Calculated properties

crystal  symmetry  case  method  remark  result
monoclinic NpAuLi₂O₆  C2/m  197Au Mössbauer resonance  r2SCAN meta-GGA  -  Au Mössbauer ΔEQ 1.32 mm/s; principal EFG component Vzz at the Au site 11.9 ×10²¹ V/m²; gold electric field gradient (EFG) asymmetry parameter 0.55
CuNbO3  C2/m  Mg on Cu's site, site 4i at 0.22 0 0.21, in the growth that favours it most  r2SCAN with HSE06 band edges  further charges may be stable  defect formation energy of the +1 charge state for EF at the valence band edge 0.13 eV
monoclinic PuAgI₄  P2/m  -  r2SCAN+rVV10  -  ΔE_hull 26 meV per atom
film of Ru(0001) on berlinite-type AlPO₄(101̄2)  -  -  r2SCAN+rVV10  this method failed a lab check: a work of adhesion's change between two substrates  ideal work of separation 1.00 J m⁻²; work of adhesion (lesser of the work of separation and twice the metal surface energy) 1.00 J m⁻²; wetting angle 134 degrees
BaAuZnGe2  I-4m2  -  r2SCAN meta-GGA  -  principal EFG component Vzz at the Au site -7.52 ×10²¹ V/m²; gold electric field gradient (EFG) asymmetry parameter 0.00
NiGe on Ga2AsSb(110)  -  -  r2SCAN with HSE06 band edges  this method failed a lab check: a barrier's change between two contacts on one III–V crystal; this method failed a lab check: a barrier's change between two nitrides or other such compounds on Si or Ge  ΦBn 0.14 eV; ΦBp 0.27 eV
tetragonal SnIr₂Zr₂  P4/mbm  -  r2SCAN meta-GGA  -  absolute value of the nuclear quadrupole coupling constant of iridium 305 MHz; Ir NQR frequency ν_NQR (highest line) 175 MHz
Cr5RhIr6  Immm  -  r2SCAN meta-GGA  -  ΔE_hull 3 meV per atom